{"compound": "trigonal V₆C₅", "system": "dilute Mn impurity", "method": "DFT (PBEsol)", "heat of solution of manganese on the vanadium sublattice [eV]": 0.39, "V-site substitutional solution enthalpy of Mn at solute saturation [eV]": 0.59, "relaxation volume of Mn on the V site [Å3]": -1.0}